Nb2Rh6B (Fm-3m)
functional: r2SCAN meta-GGA
magnetic moment: 0.00 μB per atom

RbTiTe2 (R3m)
functional: r²SCAN+rVV10
remark: the magnetic order is undecided
magnetic moment: 0.00 μB per atom